Calculated properties

| compound | space group | method | result |
|---|---|---|---|
| Ca2ZnGa6 | C2/m, #12 | DFT (r2SCAN) | principal EFG component V_zz at the Ca site -0.31 ×10²¹ V/m²; EFG asymmetry (Ca) 0.98; abs(C_Q) for Ca 0.310 MHz; frequency of the uppermost Ca NQR line 0.060 MHz |
| H2I3 | Fdd2, #43 | r²SCAN+rVV10 | principal EFG component V_zz at the H site 3.23 ×10²¹ V/m²; EFG asymmetry (H) 0.00; abs(C_Q) for H 0.223 MHz; frequency of the uppermost H NQR line 0.167 MHz |
| Pb4SBr6 | Cm | r²SCAN+rVV10 | principal EFG component V_zz at the S site -8.56 ×10²¹ V/m²; EFG asymmetry (S) 0.29; abs(C_Q) for S 14.4 MHz; frequency of the uppermost S NQR line 7.28 MHz |
| La3Y2Sn3 | P6_3/mcm, #193 | DFT (r2SCAN) | principal EFG component V_zz at the Sn site 8.82 ×10²¹ V/m²; EFG asymmetry (Sn) 0.77 |
| Fr2VI6 | R-3m, #166 | r²SCAN+U+rVV10 | principal EFG component V_zz at the Fr site 0.67 ×10²¹ V/m²; EFG asymmetry (Fr) 0.00; principal EFG component V_zz at the V site 7.00 ×10²¹ V/m²; EFG asymmetry (V) 0.00; abs(C_Q) for V 8.80 MHz; frequency of the uppermost V NQR line 1.89 MHz |
| Zr3Hg | Pm-3n, #223 | DFT (r2SCAN) | principal EFG component V_zz at the Zr site 9.95 ×10²¹ V/m²; EFG asymmetry (Zr) 0.00; abs(C_Q) for Zr 42.3 MHz; frequency of the uppermost Zr NQR line 12.7 MHz; principal EFG component V_zz at the Hg site 0.00 ×10²¹ V/m² |
| Cd5OS4 | I-4m2, #119 | DFT (r2SCAN) | principal EFG component V_zz at the O site -6.55 ×10²¹ V/m²; EFG asymmetry (O) 0.00; abs(C_Q) for O 4.05 MHz; frequency of the uppermost O NQR line 1.22 MHz |
| HfZn2 | P-62m, #189 | DFT (r2SCAN) | principal EFG component V_zz at the Hf site -25.6 ×10²¹ V/m²; EFG asymmetry (Hf) 0.38; abs(C_Q) for Hf 2084 MHz; frequency of the uppermost Hf NQR line 440 MHz |
| aluminum oxide (Al2O3) | P-31c, #163 | DFT (r2SCAN) | principal EFG component V_zz at the O site -3.18 ×10²¹ V/m²; EFG asymmetry (O) 0.73; abs(C_Q) for O 1.97 MHz; frequency of the uppermost O NQR line 0.545 MHz |
| Tl2InPaCl8 | P2/m | r²SCAN+rVV10 | principal EFG component V_zz at the Tl site 20.9 ×10²¹ V/m²; EFG asymmetry (Tl) 0.55; principal EFG component V_zz at the In site -7.11 ×10²¹ V/m²; EFG asymmetry (In) 0.04; abs(C_Q) for In 133 MHz; frequency of the uppermost In NQR line 22.1 MHz |
| SmBi2O4Cl | P4/mmm, #123 | DFT (r2SCAN) | principal EFG component V_zz at the Bi site -23.4 ×10²¹ V/m²; EFG asymmetry (Bi) 0.00; abs(C_Q) for Bi 239 MHz; frequency of the uppermost Bi NQR line 39.8 MHz; principal EFG component V_zz at the O site 7.14 ×10²¹ V/m²; EFG asymmetry (O) 0.93 |
| Cs2LiPbBr5 | Cmc2_1, #36 | r²SCAN+rVV10 | principal EFG component V_zz at the Li site 0.108 ×10²¹ V/m²; EFG asymmetry (Li) 0.41; abs(C_Q) for Li 0.105 MHz; frequency of the uppermost Li NQR line 0.054 MHz; principal EFG component V_zz at the Pb site -13.1 ×10²¹ V/m²; EFG asymmetry (Pb) 0.60 |
| Rb2ThSi3O9 | P6_3/m, #176 | DFT (r2SCAN) | principal EFG component V_zz at the Rb site 5.63 ×10²¹ V/m²; EFG asymmetry (Rb) 0.00; abs(C_Q) for Rb 18.2 MHz; frequency of the uppermost Rb NQR line 9.08 MHz; principal EFG component V_zz at the Th site 1.08 ×10²¹ V/m²; EFG asymmetry (Th) 0.00 |
| CsPtO2 | Cmcm, #63 | r²SCAN+rVV10 | principal EFG component V_zz at the Cs site 5.48 ×10²¹ V/m²; EFG asymmetry (Cs) 0.82; abs(C_Q) for Cs 0.455 MHz; frequency of the uppermost Cs NQR line 0.090 MHz; principal EFG component V_zz at the O site 4.57 ×10²¹ V/m²; EFG asymmetry (O) 0.27 |
| Sr3Ru4Ge4 | I-43m | DFT (r2SCAN) | principal EFG component V_zz at the Sr site -14.1 ×10²¹ V/m²; EFG asymmetry (Sr) 0.00; abs(C_Q) for Sr 104 MHz; frequency of the uppermost Sr NQR line 17.3 MHz; principal EFG component V_zz at the Ru site -3.67 ×10²¹ V/m²; EFG asymmetry (Ru) 0.00 |
| K3La2PrS6 | C2/m, #12 | r²SCAN+rVV10 | principal EFG component V_zz at the La site 5.46 ×10²¹ V/m²; EFG asymmetry (La) 0.00; abs(C_Q) for La 27.2 MHz; frequency of the uppermost La NQR line 5.83 MHz |
| Al(OH)2I·2H2O | C2/c, #15 | r²SCAN+rVV10 | principal EFG component V_zz at the Al site -1.50 ×10²¹ V/m²; EFG asymmetry (Al) 0.52; abs(C_Q) for Al 5.30 MHz; frequency of the uppermost Al NQR line 1.52 MHz; principal EFG component V_zz at the I site 5.36 ×10²¹ V/m²; EFG asymmetry (I) 0.64 |
| Cu3Ti2Ta2O12 | C2/m, #12 | r²SCAN+U | principal EFG component V_zz at the Ti site -1.25 ×10²¹ V/m²; EFG asymmetry (Ti) 0.74; abs(C_Q) for Ti 7.47 MHz; frequency of the uppermost Ti NQR line 1.51 MHz; principal EFG component V_zz at the Ta site -7.30 ×10²¹ V/m²; EFG asymmetry (Ta) 0.97 |
| Na2LiMgH5 | Cmc2_1, #36 | DFT (r2SCAN) | principal EFG component V_zz at the Li site -0.095 ×10²¹ V/m²; EFG asymmetry (Li) 0.21; abs(C_Q) for Li 0.092 MHz; frequency of the uppermost Li NQR line 0.046 MHz; principal EFG component V_zz at the Mg site -0.68 ×10²¹ V/m²; EFG asymmetry (Mg) 0.06 |
| PbRuF6 | P-1, #2 | DFT (r2SCAN) | principal EFG component V_zz at the Pb site -11.0 ×10²¹ V/m²; EFG asymmetry (Pb) 0.42; principal EFG component V_zz at the Ru site 22.3 ×10²¹ V/m²; EFG asymmetry (Ru) 0.26; abs(C_Q) for Ru 248 MHz; frequency of the uppermost Ru NQR line 73.4 MHz |
| rhombohedral CoZrF6 | R-3 | r²SCAN+U | principal EFG component V_zz at the Co site 9.21 ×10²¹ V/m²; EFG asymmetry (Co) 0.00; abs(C_Q) for Co 93.5 MHz; frequency of the uppermost Co NQR line 20.0 MHz; principal EFG component V_zz at the Zr site -0.26 ×10²¹ V/m²; EFG asymmetry (Zr) 0.03 |
| ZrTaSe4 | C2/m | r²SCAN+rVV10 | principal EFG component V_zz at the Zr site -4.52 ×10²¹ V/m²; EFG asymmetry (Zr) 0.34; abs(C_Q) for Zr 19.2 MHz; frequency of the uppermost Zr NQR line 5.65 MHz; principal EFG component V_zz at the Ta site -14.5 ×10²¹ V/m²; EFG asymmetry (Ta) 0.41 |
| V3Si2 | P4/mbm, #127 | DFT (r2SCAN) | principal EFG component V_zz at the Si site -1.43 ×10²¹ V/m²; EFG asymmetry (Si) 0.15 |
| GdAg2Si2 | I4/mmm, #139 | DFT (r2SCAN) | principal EFG component V_zz at the Si site 0.73 ×10²¹ V/m²; EFG asymmetry (Si) 0.10 |